First-principles data

Compound  Symmetry  Functional  Elastic constant (C11) [GPa]  Elastic constant (C12) [GPa]  Elastic constant (C13) [GPa]  Elastic constant (C22) [GPa]  Elastic constant (C23) [GPa]  Elastic constant (C33) [GPa]
C12H12Cl4CuN2  P-1  r2SCAN+rVV10  21.0  8.5  12.4  84.8  27.0  26.8